DFT results

Crystal, Symmetry, Method, Result
Al₂InN₃, Cmc2₁, "the study of doping limits (r²SCAN, against HSE06's band edges)", n-type pinning energy below the CBM -0.60 eV; E_pin(p-type) − E_VBM 0.35 eV; larger of the n-type and p-type doping limits 0.35 eV
Cu₂MgSnTe₄, I4̄2m, "the study of doping limits (r²SCAN+rVV10, against HSE06's band edges)", n-type pinning energy below the CBM 0.50 eV; E_pin(p-type) − E_VBM -0.02 eV; lower of the n-type and p-type doping limits -0.02 eV
Li2SrSe2, P-3m1, "the study of doping limits (r²SCAN+rVV10, against HSE06's band edges)", n-type pinning energy below the CBM -0.06 eV; E_pin(p-type) − E_VBM 0.44 eV; lower of the n-type and p-type doping limits -0.06 eV
pyrochlore Ca₂O₇Ta₂, -, "the study of doping limits (r²SCAN, against HSE06's band edges)", n-type pinning energy below the CBM 0.30 eV; E_pin(p-type) − E_VBM 0.74 eV
CoLaN₃, C2/m, "the study of doping limits (r²SCAN, against HSE06's band edges)", n-type pinning energy below the CBM -0.098 eV; E_pin(p-type) − E_VBM -0.33 eV
HgIn₂P₄Sn, I4̄2m, "the study of doping limits (r²SCAN, against HSE06's band edges)", n-type pinning energy below the CBM -0.31 eV; E_pin(p-type) − E_VBM 0.73 eV
CS₁₄, R3̄m, "the study of doping limits (r²SCAN+rVV10, against HSE06's band edges)", n-type pinning energy below the CBM 0.90 eV; E_pin(p-type) − E_VBM -0.08 eV
SrAu2SiSe4, C2221, "the study of doping limits (r²SCAN+rVV10, against HSE06's band edges)", n-type pinning energy below the CBM 1.01 eV